First-principles data

Calculations on the surface reaction SiClOC(CH3)(CHC(CH3)(O))(ads) → acac(ads) + SiCl(ads) on NiSi2(111) with Si termination (acac: acetylacetonate) with harmonic transition-state theory on rev-vdW-DF2 (remark: this method missed its lab check on barriers) yield a log₁₀ of the forward rate constant kf (s⁻¹) at 200 °C of 1.3, a log₁₀ of the forward rate constant kf (s⁻¹) at 300 °C of 3.5, a log₁₀ of the forward rate constant kf (s⁻¹) at 400 °C of 5.1 and a log₁₀(k_−1/s⁻¹), reverse step, per site with θ = 1 for each reacting adsorbate, T = 300 °C of 7.8.
Calculations on the W(CO)3(N2)⁻ + CO channel of dissociative attachment to W(CO)4(N2) in the gas phase with r²SCAN-D4//ωB97X-D3(BJ) (remark: not checked against measurements) yield a thermochemical reaction threshold ΔE(0 K) of 0.05 eV.
Calculations on iron substituting for silicon (Fe(Si)) in 4H-silicon carbide (4H polytype, charge -2, spin 2, on the hexagonal site of Si, about Cs symmetry, nucleus: Si with 4 C at 1.82 to 1.91 Å, 3.07 Å from the atom with the most spin, mean of 2 alike, the lower in isotropic coupling's size of 2 such) with HSE (remark: sensitive to the k-mesh) yield a spin density integrated over the atom's Voronoi cell of 0.015 electrons, a PAW-sphere s spin population of the atom of 0.002 electrons, a p-orbital spin population in the atom's PAW sphere of 0.002 electrons and a d-projected spin magnetization within the atom's PAW sphere of 0.004 electrons.
With harmonic transition-state theory on RPBE//rev-vdW-DF2, we obtain for the bond scission of adsorbed CH3CH(CH2)OH that gives CH3C(CH2)OH* and H* on iridium (111) a log₁₀ of the forward rate constant kf (s⁻¹) at 200 °C of 10.4, a log₁₀ of the forward rate constant kf (s⁻¹) at 300 °C of 10.9, a log₁₀ of the forward rate constant kf (s⁻¹) at 400 °C of 11.3 and a log₁₀(k_−1/s⁻¹), reverse step, per site with θ = 1 for each reacting adsorbate, T = 300 °C of 9.9.